Computed values

r2SCAN run on Ba2CrH7 (C2/c) finished: principal EFG component Vzz at the Cr site = 1.26 ×10²¹ V/m², quadrupole asymmetry parameter for chromium = 0.14, unsigned quadrupole coupling constant (QCC) of Cr = 4.57 MHz, highest Cr NQR frequency = 2.29 MHz
r2SCAN+rVV10 run on NiPtTe2 (P3m1, trigonal) finished: principal EFG component Vzz at the Ni site = -2.43 ×10²¹ V/m², quadrupole asymmetry parameter for nickel = 0.02, unsigned quadrupole coupling constant (QCC) of Ni = 9.52 MHz, highest Ni NQR frequency = 4.76 MHz